At the RPBE on r2SCAN geometries level, Li diffusing by the vacancy mechanism in orthorhombic TiSi (titanium monosilicide) (Pnma) (on Si's site, paired with a vacancy of Si, axes b < c < a, rich limits set by the pure elements or spontaneous vacancies, ignoring other compounds) (remark: the same calculation in r2SCAN missed its lab check; diffusion in real samples may be far faster) shows a Q with thermal equilibrium vacancies (Ti-rich limit) of 3.43 eV and a Q with thermal equilibrium vacancies (Si-rich limit) of 4.91 eV.
At the r2SCAN meta-GGA level, Be diffusing by the vacancy mechanism in cubic Ta (tantalum) (Im-3m) (on Ta's site, paired with a vacancy of Ta) (remark: this method missed its lab check on differences between solutes) shows an intrinsic diffusion activation energy (equilibrium vacancies) of 3.62 eV and a diffusion activation energy at constant vacancy concentration of 0.45 eV.
According to PBEsol on r2SCAN geometries, Sc diffusing by the vacancy mechanism in tetragonal Ru2Al3 (I4/mmm) (on Al's site, paired with a vacancy of Al, rich limits set by the pure elements or spontaneous vacancies, ignoring other compounds) (remark: the same calculation in r2SCAN missed its lab check; an upper bound; diffusion in real samples may be far faster) has a Q with thermal equilibrium vacancies (Ru-rich limit) of 3.11 eV and a Q with thermal equilibrium vacancies (Al-rich limit) of 4.23 eV.
At the RPBE on r2SCAN geometries level, Ta migration by the vacancy mechanism in Ni3Si (Pm-3m) (on Ni's site, paired with a vacancy of Ni, rich limits set by the pure elements or spontaneous vacancies, ignoring other compounds) (remark: the same calculation in r2SCAN missed its lab check; an upper bound; diffusion in real samples may be far faster) shows a Q with thermal equilibrium vacancies (Ni-rich limit) of 2.03 eV and a Q with thermal equilibrium vacancies (Si-rich limit) of 1.46 eV.
At the RPBE on r2SCAN geometries level, Fe migration by the vacancy mechanism in Ta2AlC (P63/mmc) (on Al's site, paired with a vacancy of Al) (remark: the same calculation in r2SCAN missed its lab check; diffusion in real samples may be far faster) shows a diffusion activation energy at the equilibrium vacancy concentration, bulk Al reference of 3.60 eV.
At the optB86b-vdW on r2SCAN geometries level, Ca diffusing by the vacancy mechanism in cubic Nb (niobium) (Im-3m) (on Nb's site, paired with a vacancy of Nb) (remark: the same calculation in r2SCAN missed its lab check on differences between solutes) shows an intrinsic diffusion activation energy (equilibrium vacancies) of 2.76 eV and a diffusion activation energy at constant vacancy concentration of -0.04 eV.
According to PBEsol on r2SCAN geometries, K diffusing by the vacancy mechanism in tetragonal IrO2 (iridium oxide) (P42/mnm) (on Ir's site, paired with a vacancy of Ir, rich limits set by the pure elements or spontaneous vacancies, ignoring other compounds) (remark: the same calculation in r2SCAN missed its lab check; a structure wasn't relaxed in its final electronic state; an upper bound; diffusion in real samples may be far faster) has a Q with thermal equilibrium vacancies (Ir-rich limit) of 6.95 eV and a Q with thermal equilibrium vacancies (O-rich limit) of 4.29 eV.
At the RPBE on r2SCAN geometries level, Ni diffusing by the vacancy mechanism in cubic Al (aluminum) (Fm-3m) (on Al's site, paired with a vacancy of Al) (remark: the same calculation in r2SCAN missed its lab check on differences between solutes) shows an intrinsic diffusion activation energy (equilibrium vacancies) of 1.41 eV and a diffusion activation energy at constant vacancy concentration of 0.87 eV.
According to r2SCAN meta-GGA, Cr migration by the vacancy mechanism in RuTi (Pm-3m) (on Ti's site, paired with a vacancy of Ti, rich limits set by the pure elements or spontaneous vacancies, ignoring other compounds) (remark: this method missed its lab check; an upper bound; diffusion in real samples may be far faster) has a Q with thermal equilibrium vacancies (Ru-rich limit) of 4.76 eV and a Q with thermal equilibrium vacancies (Ti-rich limit) of 6.46 eV.
At the optB86b-vdW on r2SCAN geometries level, Hf diffusing by the vacancy mechanism in hexagonal MoP (molybdenum phosphide) (P-6m2) (on Mo's site, paired with a vacancy of Mo, rich limits set by the pure elements or spontaneous vacancies, ignoring other compounds) (remark: the same calculation in r2SCAN missed its lab check; a structure wasn't relaxed in its final electronic state; a saddle isn't fully relaxed; diffusion in real samples may be far faster) shows a Q with thermal equilibrium vacancies (Mo-rich limit) of 6.19 eV and a Q with thermal equilibrium vacancies (P-rich limit) of 4.82 eV.
According to PBEsol on r2SCAN geometries, Cu diffusing by the vacancy mechanism in cubic OsAl (Pm-3m) (on Al's site, paired with a vacancy of Al, rich limits set by the pure elements or spontaneous vacancies, ignoring other compounds) (remark: the same calculation in r2SCAN missed its lab check; an upper bound; a lower path may be missing; diffusion in real samples may be far faster) has a Q with thermal equilibrium vacancies (Os-rich limit) of 5.40 eV and a Q with thermal equilibrium vacancies (Al-rich limit) of 6.11 eV.
According to optB86b-vdW on r2SCAN geometries, Sc diffusing by the vacancy mechanism in trigonal Nb2N (diniobium nitride) (P-31m) (on Nb's site, paired with a vacancy of Nb, rich limits set by the pure elements or spontaneous vacancies, ignoring other compounds) (remark: the same calculation in r2SCAN missed its lab check; diffusion in real samples may be far faster) has a Q with thermal equilibrium vacancies (Nb-rich limit) of 6.24 eV and a Q with thermal equilibrium vacancies (N-rich limit) of 4.67 eV.
According to optB86b-vdW on r2SCAN geometries, Mo diffusing by the vacancy mechanism in cubic HfC (hafnium carbide) (Fm-3m) (on Hf's site, paired with a vacancy of Hf, rich limits set by the pure elements or spontaneous vacancies, ignoring other compounds) (remark: the same calculation in r2SCAN missed its lab check; a lower path may be missing; diffusion in real samples may be far faster) has a Q with thermal equilibrium vacancies (Hf-rich limit) of 13.34 eV and a Q with thermal equilibrium vacancies (C-rich limit) of 11.92 eV.
At the optB86b-vdW on r2SCAN geometries level, Ge diffusing by the vacancy mechanism in hexagonal Re (rhenium) (P63/mmc) (on Re's site, paired with a vacancy of Re) (remark: the same calculation in r2SCAN missed its lab check on differences between solutes) shows an intrinsic diffusion activation energy (equilibrium vacancies) of 4.67 eV and a diffusion activation energy at constant vacancy concentration of 1.33 eV.
At the PBEsol on r2SCAN geometries level, Be diffusing by the vacancy mechanism in hexagonal ZrB2 (zirconium diboride) (P6/mmm) (on Zr's site, paired with a vacancy of Zr, rich limits set by the pure elements or spontaneous vacancies, ignoring other compounds) (remark: the same calculation in r2SCAN missed its lab check; may not be converged with the cell's size; an upper bound; diffusion in real samples may be far faster) shows a Q with thermal equilibrium vacancies (Zr-rich limit) of 10.15 eV and a Q with thermal equilibrium vacancies (B-rich limit) of 6.90 eV.
According to PBEsol on r2SCAN geometries, La diffusing by the vacancy mechanism in orthorhombic Mo2C (dimolybdenum carbide) (Pbcn) (on Mo's site, paired with a vacancy of Mo, axes a < c < b, rich limits set by the pure elements or spontaneous vacancies, ignoring other compounds) (remark: the same calculation in r2SCAN missed its lab check; diffusion in real samples may be far faster) has a Q with thermal equilibrium vacancies (Mo-rich limit) of 4.89 eV and a Q with thermal equilibrium vacancies (C-rich limit) of 4.59 eV.
At the optB86b-vdW on r2SCAN geometries level, Sn diffusing by the vacancy mechanism in hexagonal VN (vanadium nitride) (P-6m2) (on N's site, paired with a vacancy of N, rich limits set by the pure elements or spontaneous vacancies, ignoring other compounds) (remark: the same calculation in r2SCAN missed its lab check; a structure wasn't relaxed in its final electronic state; an upper bound; diffusion in real samples may be far faster) shows a Q with thermal equilibrium vacancies (V-rich limit) of 4.02 eV and a Q with thermal equilibrium vacancies (N-rich limit) of 6.75 eV.
According to r2SCAN meta-GGA, Sb diffusing by the vacancy mechanism in cubic Al3Sc (scandium trialuminide) (Pm-3m) (on Al's site, paired with a vacancy of Al, rich limits set by the pure elements or spontaneous vacancies, ignoring other compounds) (remark: this method missed its lab check; diffusion in real samples may be far faster) has a Q with thermal equilibrium vacancies (Al-rich limit) of 2.23 eV and a Q with thermal equilibrium vacancies (Sc-rich limit) of 1.58 eV.
At the optB86b-vdW on r2SCAN geometries level, Ir diffusing by the vacancy mechanism in cubic ZrN (zirconium nitride) (Fm-3m) (on Zr's site, paired with a vacancy of Zr, rich limits set by the pure elements or spontaneous vacancies, ignoring other compounds) (remark: the same calculation in r2SCAN missed its lab check; diffusion in real samples may be far faster) shows a Q with thermal equilibrium vacancies (Zr-rich limit) of 5.32 eV and a Q with thermal equilibrium vacancies (N-rich limit) of 2.50 eV.
At the RPBE on r2SCAN geometries level, K diffusing by the vacancy mechanism in hexagonal TaSi2 (tantalum disilicide) (P6222) (on Si's site, paired with a vacancy of Si, rich limits set by the pure elements or spontaneous vacancies, ignoring other compounds) (remark: the same calculation in r2SCAN missed its lab check; diffusion in real samples may be far faster) shows a Q with thermal equilibrium vacancies (Ta-rich limit) of 1.71 eV and a Q with thermal equilibrium vacancies (Si-rich limit) of 2.38 eV.
At the RPBE on r2SCAN geometries level, Li diffusing by the vacancy mechanism in orthorhombic Ni2Si (dinickel silicide) (Pnma) (on Ni's site, paired with a vacancy of Ni, axes b < a < c, rich limits set by the pure elements or spontaneous vacancies, ignoring other compounds) (remark: the same calculation in r2SCAN missed its lab check; diffusion in real samples may be far faster) shows a Q with thermal equilibrium vacancies (Ni-rich limit) of 2.24 eV and a Q with thermal equilibrium vacancies (Si-rich limit) of 1.47 eV.
According to PBEsol on r2SCAN geometries, Ti diffusing by the vacancy mechanism in cubic Au (gold) (Fm-3m) (on Au's site, paired with a vacancy of Au) (remark: the same calculation in r2SCAN missed its lab check on differences between solutes; sensitive to the numerical settings; a moment differs between the k-meshes) has an intrinsic diffusion activation energy (equilibrium vacancies) of 1.93 eV and a diffusion activation energy at constant vacancy concentration of 1.27 eV.
According to r2SCAN meta-GGA, K migration by the vacancy mechanism in Ir (Fm-3m) (on Ir's site, paired with a vacancy of Ir) (remark: this method missed its lab check on differences between solutes) has an intrinsic diffusion activation energy (equilibrium vacancies) of 3.40 eV and a diffusion activation energy at constant vacancy concentration of 1.75 eV.
According to PBEsol on r2SCAN geometries, Zn diffusing by the vacancy mechanism in hexagonal TiB2 (titanium diboride) (P6/mmm) (on Ti's site, paired with a vacancy of Ti, rich limits set by the pure elements or spontaneous vacancies, ignoring other compounds) (remark: the same calculation in r2SCAN missed its lab check; may not be converged with the cell's size; an upper bound; diffusion in real samples may be far faster) has a Q with thermal equilibrium vacancies (Ti-rich limit) of 10.88 eV and a Q with thermal equilibrium vacancies (B-rich limit) of 7.49 eV.
According to RPBE on r2SCAN geometries, Bi migration by the vacancy mechanism in RhAl (Pm-3m) (on Al's site, paired with a vacancy of Al, rich limits set by the pure elements or spontaneous vacancies, ignoring other compounds) (remark: the same calculation in r2SCAN missed its lab check; an upper bound; diffusion in real samples may be far faster) has a Q with thermal equilibrium vacancies (Rh-rich limit) of 1.26 eV and a Q with thermal equilibrium vacancies (Al-rich limit) of 2.84 eV.
At the PBEsol on r2SCAN geometries level, Li diffusing by the vacancy mechanism in cubic PtAl2 (platinum dialuminide) (Fm-3m) (on Al's site, paired with a vacancy of Al, rich limits set by the pure elements or spontaneous vacancies, ignoring other compounds) (remark: the same calculation in r2SCAN missed its lab check; diffusion in real samples may be far faster) shows a Q with thermal equilibrium vacancies (Pt-rich limit) of 2.12 eV and a Q with thermal equilibrium vacancies (Al-rich limit) of 3.41 eV.
At the r2SCAN meta-GGA level, Ga migration by the vacancy mechanism in HfN (Fm-3m) (on Hf's site, paired with a vacancy of Hf, rich limits set by the pure elements or spontaneous vacancies, ignoring other compounds) (remark: this method missed its lab check; diffusion in real samples may be far faster) shows a Q with thermal equilibrium vacancies (Hf-rich limit) of 4.03 eV and a Q with thermal equilibrium vacancies (N-rich limit) of 3.15 eV.
According to optB86b-vdW on r2SCAN geometries, Fe diffusing by the vacancy mechanism in cubic W (tungsten) (Pm-3n) (on W's site, paired with a vacancy of W) (remark: the same calculation in r2SCAN missed its lab check on differences between solutes) has an intrinsic diffusion activation energy (equilibrium vacancies) of 6.33 eV and a diffusion activation energy at constant vacancy concentration of 2.72 eV.
According to RPBE on r2SCAN geometries, Zr diffusing by the vacancy mechanism in hexagonal Pd2Si (palladium silicide) (P-62m) (on Pd's site, paired with a vacancy of Pd, rich limits set by the pure elements or spontaneous vacancies, ignoring other compounds) (remark: the same calculation in r2SCAN missed its lab check; the whole cell distorts, so it may depend on the cell's size; diffusion in real samples may be far faster) has a Q with thermal equilibrium vacancies (Pd-rich limit) of 2.63 eV and a Q with thermal equilibrium vacancies (Si-rich limit) of 1.64 eV.
At the r2SCAN meta-GGA level, Co diffusing by the vacancy mechanism in tetragonal NbAl3 (niobium trialuminide) (I4/mmm) (on Al's site, paired with a vacancy of Al, rich limits set by the pure elements or spontaneous vacancies, ignoring other compounds) (remark: this method missed its lab check; diffusion in real samples may be far faster) shows a Q with thermal equilibrium vacancies (Nb-rich limit) of 3.18 eV and a Q with thermal equilibrium vacancies (Al-rich limit) of 3.82 eV.
At the RPBE on r2SCAN geometries level, Os migration by the vacancy mechanism in W2C (P-31m) (on W's site, paired with a vacancy of W, rich limits set by the pure elements or spontaneous vacancies, ignoring other compounds) (remark: the same calculation in r2SCAN missed its lab check; diffusion in real samples may be far faster) shows a Q with thermal equilibrium vacancies (W-rich limit) of 3.86 eV and a Q with thermal equilibrium vacancies (C-rich limit) of 3.81 eV.
At the optB86b-vdW on r2SCAN geometries level, Hf migration by the vacancy mechanism in Mo3Si (Pm-3n) (on Mo's site, paired with a vacancy of Mo, rich limits set by the pure elements or spontaneous vacancies, ignoring other compounds) (remark: the same calculation in r2SCAN missed its lab check; diffusion in real samples may be far faster) shows a Q with thermal equilibrium vacancies (Mo-rich limit) of 5.13 eV and a Q with thermal equilibrium vacancies (Si-rich limit) of 4.72 eV.